Task: estimate the transition-state theory on rev-vdW-DF2//r2SCAN+rVV10 result for the reaction O-AlMe2* + MeNH2 → O-AlMe(NHMe)* + CH4 (co-reactant's ligand exchange; following O-H* + AlMe3 → O-AlMe2* + CH4; the grafted Al is bonded to one O and one OH of the surface) on (101) face of α-cristobalite (SiO2) bearing 4.9 single silanols (≡Si–OH) per square nanometre (1.63 nm² supercell) (remark: r2SCAN+rVV10 missed its lab check on barriers).
Answer: log10 of the rate constant (s⁻¹) for reaction from the adsorbed state at 100 °C 1.8, log10 of the rate constant (s⁻¹) for reaction from the adsorbed state at 200 °C 3.9, log10 of the rate constant (s⁻¹) for reaction from the adsorbed state at 300 °C 5.3 and log10 of the rate constant (s⁻¹) for reaction from the adsorbed state at 400 °C 6.3

Q: What does transition-state theory on r2SCAN+rVV10 give for the etch step (*N)SiF3 + HCl(g) + NH3(g) → *NH + NH3(g) + SiClF3(g) (HCl breaking the last Si-N back bond, with NH3 as the proton's relay; once the site has reacted with 2 HF) on β-Si3N4(0001) with 6.0 NH2 and 6.0 NH per nm² (1.50 nm² cell) (remark: this method missed its lab check on barriers; a higher saddle may lie on the way; a proton is already shared or passed in the adsorbed state; the products lie above the transition state)?
A: The log10 of the rate constant in s⁻¹ for reaction from the adsorbed state at 25 °C is -9.1, the log10 of the rate constant in s⁻¹ for reaction from the adsorbed state at 250 °C is 0.1 and the log10 of the rate constant in s⁻¹ for reaction from the adsorbed state at 600 °C is 5.0.

Q: What does transition-state theory on ωB97M-V//r2SCAN+rVV10 give for the reaction AsH2C(CH3)3(g) → AsHC(CH3)3* + H* (dissociative adsorption) at two atoms of one trimer (bare As and bare As) on InAs (111)B (clean, 2x2 reconstruction) (1.92 nm² surface cell) (remark: r2SCAN+rVV10 missed its lab check on barriers)?
A: The log10 of the rate constant in s⁻¹ from the adsorbed state at 400 °C is -4.6, the log10 of the rate constant in s⁻¹ from the adsorbed state at 550 °C is -1.4 and the log10 of the rate constant in s⁻¹ from the adsorbed state at 700 °C is 0.8.

Task: estimate the transition-state theory on HSE06-D3(BJ)//r2SCAN+rVV10 result for the ligand transfer F* + Sn(CH3)4 → CH3* + SnF(CH3)3, which hands CH3 to a top Zn atom (originally bonded to 4 F and 1 O) on fluorinated w-ZnO(10-10) (11.9 F/nm²) (1.34 nm² surface cell) (remark: r2SCAN+rVV10 missed its lab check on barriers; the products lie above the transition state; the surface is metastable, as it has a lower form).
Answer: log10 of the rate constant (s⁻¹) from the adsorbed state at 150 °C 1.6, log10 of the rate constant (s⁻¹) from the adsorbed state at 250 °C 3.7 and log10 of the rate constant (s⁻¹) from the adsorbed state at 350 °C 5.2

Q: What does transition-state theory on rev-vdW-DF2//r2SCAN+rVV10 give for the reaction Si-H* + NiCp2 → Si-Ni(C5H5)* + CpH (ligand exchange on a hydrogen-ended surface) on H-terminated Si(100)-(2×1) with one H per dimer atom (1.18 nm² surface cell) (remark: not checked against measurements; a spin crossing wasn't calculated; its electronic state is in doubt; this method's largest rise lies between other states)?
A: The log10 of the rate constant in s⁻¹ from the adsorbed state at 100 °C is 7.2, the log10 of the rate constant in s⁻¹ from the adsorbed state at 200 °C is 8.3, the log10 of the rate constant in s⁻¹ from the adsorbed state at 300 °C is 9.0 and the log10 of the rate constant in s⁻¹ from the adsorbed state at 400 °C is 9.5.

Task: estimate the transition-state theory on HSE06-D3(BJ)//r2SCAN+rVV10 result for the reaction O-H* + O-SiCl3* → (O)2SiCl2* + HCl (later ligand exchange; following O-H* + SiCl4 → O-SiCl3* + HCl; the grafted Si is bonded to two O and one OH of the surface) on hydroxylated monoclinic-phase HfO2(001) at 7.6 bridging OH per nm² (1.06 nm² supercell) (remark: r2SCAN+rVV10 missed its lab check on barriers; the forward barrier counts from a state in which a bond has already changed; the products lie above the transition state).
Answer: log₁₀ of the barrier-crossing rate constant (s⁻¹) from an intermediate at 100 °C 2.1, log₁₀ of the barrier-crossing rate constant (s⁻¹) from an intermediate at 200 °C 4.4, log₁₀ of the barrier-crossing rate constant (s⁻¹) from an intermediate at 300 °C 5.9 and log₁₀ of the barrier-crossing rate constant (s⁻¹) from an intermediate at 400 °C 7.0

Q: What does transition-state theory on HSE06-D3(BJ)//r2SCAN+rVV10 with a ωB97M-V cluster correction give for the etch step (*Ge)(*Si)GeF2 + HF(g) + H2O(g) → (*Si)GeF3 + *GeH + H2O(g) (HF breaking the Ge-Ge back bond, with H2O as the proton's relay; once the site has reacted with 1 HF) on H-covered Si0.5Ge0.5(100) surface (2×1, 1 H on each dimer atom) (reacting Ge with initial Ge–F 1.75, 1.77 Å, Ge–Si 2.39 Å and Ge–Ge 2.42 Å, 2.42 Å bond cleaved, 1.22 nm² supercell) (remark: r2SCAN+rVV10 missed its lab check on barriers; one random arrangement of the alloy)?
A: The log10 of the rate constant in s⁻¹ for reaction from the adsorbed state at 25 °C is -19.6, the log10 of the rate constant in s⁻¹ for reaction from the adsorbed state at 250 °C is -6.1 and the log10 of the rate constant in s⁻¹ for reaction from the adsorbed state at 600 °C is 1.1.

Task: estimate the transition-state theory on rev-vdW-DF2//r2SCAN+rVV10 result for the reaction C2H5* + H* → C2H6(g) (recombinative desorption) at two top atoms that face each other across a trough (Ga-C2H5 and As-H) on otherwise adsorbate-free GaAs(110) surface (1.35 nm² surface cell) (remark: r2SCAN+rVV10 missed its lab check on barriers).
Answer: log10(k/s⁻¹) at 400 °C 5.7, log10(k/s⁻¹) at 550 °C 6.9 and log10(k/s⁻¹) at 700 °C 7.8

Task: estimate the transition-state theory on RPBE//r2SCAN+rVV10 result for the reaction O-Ti(NMe2)3* → O-Ti(NMe2)(NMeCH2)* + HNMe2 (hydrogen transfer between ligands; following O-H* + Ti(NMe2)4 → O-Ti(NMe2)3* + HNMe2; the grafted Ti is bonded to one O of the surface) on hydroxylated (001) surface of anatase TiO2, bearing 4.7 terminal OH groups per square nanometre (1.28 nm² surface cell) (remark: not checked against measurements; the starting surface has a lower form).
Answer: log10(k/s⁻¹) at 100 °C -8.1, log10(k/s⁻¹) at 200 °C -3.8, log10(k/s⁻¹) at 300 °C -1.0 and log10(k/s⁻¹) at 400 °C 1.0

Task: estimate the transition-state theory on r2SCAN+rVV10 result for the reaction Ga (second layer) + Si (top layer) → Ga (top layer) + Si (second layer) (direct exchange between the top two layers; the two bonded atoms swap places directly, with no adatom or vacancy to help) on clean Si(001)-2x1 with its in-plane lattice constant changed by −3.0% (2.22 nm² surface cell) (remark: not checked against measurements; the reference surface relaxed to a lower form).
Answer: log10(k/s⁻¹) at 400 °C 6.0, log10(k/s⁻¹) at 600 °C 7.7, log10(k/s⁻¹) at 800 °C 8.8 and log10(k/s⁻¹) at 1000 °C 9.5

Q: What does transition-state theory on rev-vdW-DF2//r2SCAN+rVV10 give for the reaction NH2* + H2O2 → OOH* + NH3 (surface group's replacement) on GaN (10-10) facet with one Ga–NH2 bond per top Ga and one N–H bond per top N (0.99 nm² supercell) (remark: not checked against measurements)?
A: The log10 of the rate constant (s⁻¹) for reaction from the adsorbed state at 300 °C is 4.9 and the log10 of the rate constant (s⁻¹) for reaction from the adsorbed state at 400 °C is 6.0.

Task: estimate the transition-state theory on r2SCAN+rVV10 result for the reaction CH3* → CH2* + H* (decomposition of an adsorbed fragment; the group's H moves to a surface N atom that is three or more bonds from its site, and its C atom bonds to a surface In atom that is two bonds from its site) at two bonded surface atoms (In-CH3 and N-H) on otherwise adsorbate-free InN(11-20) surface (1.40 nm² surface cell) (remark: this method missed its lab check on barriers).
Answer: log10(k/s⁻¹) at 400 °C 3.3, log10(k/s⁻¹) at 550 °C 5.0 and log10(k/s⁻¹) at 700 °C 6.3

Task: estimate the transition-state theory on r2SCAN+rVV10 result for the etch step (*N)(*O)2Si(NH2) + HF(g) + HF(g) → (*N)(*O)SiF(NH2) + *OH + HF(g) (HF breaking the Si-O back bond, with a second HF as the proton's relay) on amorphous Si2N2O with NH2, OH and NH surface densities of 1.7, 3.4 and 3.4 nm⁻², respectively (Si site with initial bond lengths Si-O 1.63, 1.64 Å and Si-N 1.71, 1.72 Å, breaking the 1.63 Å bond, 1.18 nm² cell) (remark: this method missed its lab check on barriers; a higher saddle may lie on the way; its edge-sharing tetrahedra may be unusually reactive; one patch of a glass that a learned potential made; one site of one small amorphous model; the products lie above the transition state; the surface is metastable, as it has a lower form).
Answer: log10 of the rate constant in s⁻¹ for reaction from the adsorbed state at 25 °C -8.6, log10 of the rate constant in s⁻¹ for reaction from the adsorbed state at 250 °C 0.4 and log10 of the rate constant in s⁻¹ for reaction from the adsorbed state at 600 °C 5.3

Task: estimate the transition-state theory on rev-vdW-DF2//r2SCAN+rVV10 result for the ligand transfer F* + BCl3 → Cl* + BFCl2, which hands Cl to a top Cd atom (originally bonded to 7 F) on CdF2(111) slab (1.50 nm² surface cell) (remark: r2SCAN+rVV10 missed its lab check on barriers; a barrierless path may exist; the saddle may be that of another motion).
Answer: log10 of the rate constant (s⁻¹) from the adsorbed state at 150 °C 11.7, log10 of the rate constant (s⁻¹) from the adsorbed state at 250 °C 11.9 and log10 of the rate constant (s⁻¹) from the adsorbed state at 350 °C 12.0

Q: What does transition-state theory on HSE06-D3(BJ)//r2SCAN+rVV10 give for the reaction N2H4 → NHNH2* + H* (dissociative adsorption) on clean amorphous InGaZnO4 surface (1.16 nm² supercell) (remark: r2SCAN+rVV10 missed its lab check on barriers; a lower path may exist; one patch of a glass that a learned potential made)?
A: The log10 of the rate constant (s⁻¹) for reaction from the adsorbed state at 100 °C is -0.6, the log10 of the rate constant (s⁻¹) for reaction from the adsorbed state at 200 °C is 2.2, the log10 of the rate constant (s⁻¹) for reaction from the adsorbed state at 300 °C is 4.1 and the log10 of the rate constant (s⁻¹) for reaction from the adsorbed state at 400 °C is 5.5.

Q: What does transition-state theory on RPBE//r2SCAN+rVV10 give for the reaction O-H* + WF6 → O-WF5* + HF (first ligand exchange) on hydroxyl-terminated hexagonal La2O3(0001) with a surface OH density of 10.0 nm⁻² (1.20 nm² surface cell) (remark: r2SCAN+rVV10 missed its lab check on barriers; a higher saddle may lie on the way; a more strongly bound state lies off this path; other bonds change too)?
A: The log10 of the rate constant in s⁻¹ from the adsorbed state at 100 °C is -4.2, the log10 of the rate constant in s⁻¹ from the adsorbed state at 200 °C is -1.0, the log10 of the rate constant in s⁻¹ from the adsorbed state at 300 °C is 1.1 and the log10 of the rate constant in s⁻¹ from the adsorbed state at 400 °C is 2.5.

Task: estimate the transition-state theory on HSE06-D3(BJ)//r2SCAN+rVV10 result for the ligand transfer F* + AlCl2(CH3) → Cl* + AlFCl(CH3), which hands Cl to a top La atom (originally bonded to 9 F) on LaF3(0001) (1.33 nm² cell) (remark: r2SCAN+rVV10 missed its lab check on barriers; a higher saddle may lie on the way; a lower path may exist; other bonds change too; the products lie above the transition state).
Answer: log10 of the rate constant (s⁻¹) from the adsorbed state at 150 °C 1.6, log10 of the rate constant (s⁻¹) from the adsorbed state at 250 °C 3.6 and log10 of the rate constant (s⁻¹) from the adsorbed state at 350 °C 5.0

Q: What does transition-state theory on r2SCAN+rVV10 give for the reaction AsH2C(CH3)3(g) + Cl* → AsHC(CH3)3* + HCl(g) (exchange with a surface group; the molecule's H atom bonds to the surface group's Cl atom, and the rest of the molecule stays on the surface) at a surface In atom on otherwise bare InP(111)A-(2 × 2) surface (neighbouring P site occupied by H, cell area 1.80 nm²) (remark: not checked against measurements; the products lie above the transition state)?
A: The log10 of the rate constant in s⁻¹ from the adsorbed state at 400 °C is 2.9, the log10 of the rate constant in s⁻¹ from the adsorbed state at 550 °C is 4.7 and the log10 of the rate constant in s⁻¹ from the adsorbed state at 700 °C is 5.9.

Q: What does transition-state theory on rev-vdW-DF2//r2SCAN+rVV10 give for the reaction O-H* + GaMe2(OiPr) → O-GaMe(OiPr)* + CH4 (first ligand exchange) on hydroxyl-terminated β-Ga2O3(010), 5.8 terminal OH and 5.8 bridging OH per nm² (1.37 nm² surface cell) (remark: r2SCAN+rVV10 missed its lab check on barriers; a higher saddle may lie on the way; other bonds change too)?
A: The log10 of the rate constant in s⁻¹ from the adsorbed state at 100 °C is -4.7, the log10 of the rate constant in s⁻¹ from the adsorbed state at 200 °C is -1.0, the log10 of the rate constant in s⁻¹ from the adsorbed state at 300 °C is 1.3 and the log10 of the rate constant in s⁻¹ from the adsorbed state at 400 °C is 3.0.

Task: estimate the transition-state theory on RPBE//r2SCAN+rVV10 result for the reaction Ga(CH3)2* + H* → GaCH3* + CH4(g) (elimination from an adsorbed fragment; the group's CH3 leaves with the other site's H) at two bonded surface atoms (Al-H and N-Ga(CH3)2) on otherwise clean AlN(10-10) (1.23 nm² cell) (remark: not checked against measurements; the forward barrier counts from a state in which a bond has already changed; the surface rearranged as it relaxed).
Answer: log10 k (s⁻¹) for barrier crossing starting from an intermediate, 1100 °C 8.1, log10 k (s⁻¹) for barrier crossing starting from an intermediate, 1350 °C 9.0 and log10 k (s⁻¹) for barrier crossing starting from an intermediate, 1600 °C 9.7

Q: What does transition-state theory on r2SCAN+rVV10 give for the reaction O-H* + Zr(MeCp)2Me(OMe) → O-Zr(MeCp)2(OMe)* + CH4 (first ligand exchange) on hydroxylated monoclinic-phase ZrO2(-111) at 4.5 bridging OH per nm² (1.33 nm² supercell) (remark: this method missed its lab check on barriers)?
A: The log10 of the rate constant (s⁻¹) for reaction from the adsorbed state at 100 °C is 6.6, the log10 of the rate constant (s⁻¹) for reaction from the adsorbed state at 200 °C is 8.0, the log10 of the rate constant (s⁻¹) for reaction from the adsorbed state at 300 °C is 8.9 and the log10 of the rate constant (s⁻¹) for reaction from the adsorbed state at 400 °C is 9.5.

Task: estimate the transition-state theory on r2SCAN+rVV10 result for the reaction O-H* + Ge2H6 → O-GeH3* + GeH4 (first ligand exchange; GeH3 = germyl) on hydroxylated α-phase Al2O3(0001) at 15.3 bridging OH per nm² (1.37 nm² supercell) (remark: this method missed its lab check on barriers).
Answer: log10 of the rate constant (s⁻¹) for reaction from the adsorbed state at 300 °C -2.9 and log10 of the rate constant (s⁻¹) for reaction from the adsorbed state at 400 °C -0.7